DFT results

crystal, symmetry, case, method, remark, result
PtCu₅Ni, "P1, No. 1", -, r2SCAN, -, mean separation ⟨d⟩ between copper and its 12 closest neighbors 2.562 Å
YInGeS₄, "P2₁, No. 4", "Zr-on-Y substitution, 1 in 4", PET-OMat-S (machine-learned potential), -, substitutional energy 1.53 eV
NbV3Se8, Imm2, -, HSE12s, -, net magnetic moment μ 0.33 μB per atom
K₂PtI₂Br₂, "Cmmm, No. 65", -, PBEsol, doubtful, average ε_∞ 3.615; static refractive index n(0) averaged over directions 1.901
ThNAt, "P4/nmm, No. 129", "free-standing 2D crystal, 1 layer", rVV10, -, E_form -1.76 eV per atom
LiFeSn₂O₆, "C2/c, No. 15", -, r2SCAN, not the ground state, maximum spin magnetic moment on a single atom 4.033 μB
WMo₂Co₂, "I4mm, No. 107", -, PET-OMat-S (machine-learned potential), -, bulk modulus B_0 237 GPa
La₆RhCo, "R3̄, No. 148", -, HSE06, -, computed energy gap 0.00 eV